Simulation summary

## glassy Ga2O3, Ga atom (bonded to 4 O at 1.82 to 1.86 Å) (the higher in coupling of 2 such), sample 6, generated by quenching, no defect introduced
LAK on r²SCAN geometries results
remark: such values missed their lab check; a learned potential made the glass
quadrupole coupling C_Q of ⁷¹Ga: -10.0 MHz

## baddeleyite (zirconium(IV) oxide), point defect C_{O}, O site in a shell of 4 Zr, mean radius 2.21 Å, charge states -1 and -2 with net moments of 1 μB and 0 μB respectively
HSE06 results
remark: one charge is never the lowest (negative U); the host also self-traps holes; from an extrapolated curve; such barriers missed their lab check, and real ones can be far lower
classical capture barrier from the configuration-coordinate curves (hole capture at charge -2): 1.09 eV

## gaseous NClBr2, name: dibromochloroamine
binary-encounter-Bethe (BEB) theory on G0W0 levels//ωB97X-D3(BJ) results
remark: this method missed its lab check
peak total electron-impact ionization cross section: 13.6 Å²

## ZB gallium monoarsenide, v_{As}–B_{Ga} complex, net spin moment: 0 μB for charge +1, 1 μB for charge 0, metastable defect configuration for charge 0
DD-r²SCAN results
mass-weighted displacement ΔQ between the charge states (+1/0): 1.56 amu^½ Å
largest displacement of an atom between the charge states (+1/0): 0.19 Å

## bare Cu(111), C atom (bonded to 3 H and C; one of 3 alike) of intact adsorbed tBuOH, coverage 1.14 per nm²
r²SCAN ΔSCF on r²SCAN+rVV10 geometries results
remark: not checked against measurements
initial-state part of the C 1s shift (relative to C bonded to 3 H and C in gaseous tBuOH, after adding the adsorbate-free surface's work function): 1.22 eV

## single adsorbed platinum atom on (0001)-oriented titanium strained 3% in biaxial tension
transition-state theory on RPBE results
remark: not checked against measurements; the prefactor is assumed, and may be tenfold off
rate per path of hopping in the easiest direction (25 °C): 7.2e+08 s⁻¹
rate per path of hopping in the easiest direction (100 °C): 5.5e+09 s⁻¹
rate per path of hopping in the easiest direction (250 °C): 6.2e+10 s⁻¹
rate per path of hopping in the easiest direction (400 °C): 2.5e+11 s⁻¹

## GeO2/Ge(001), Ge atom (bonded to 1 H at 1.66 Å and 3 Ge at 2.43 to 2.44 Å; bonded to the added H; 8.2 Å into the Ge from the interface) at interstitial H (charge +1; 7.3 Å into the Ge from the interface) in a stack
HSE06 results
remark: one small model of the interface
intrinsic-atomic-orbital (IAO) charge of Ge (ground state): 0.18 e

## vanadium adatom on nickel (100)
r²SCAN+rVV10 results
remark: this method missed its lab check on metal adatoms; functionals disagree on its spin
adsorption energy from the free atom (negative if bound): -4.314 eV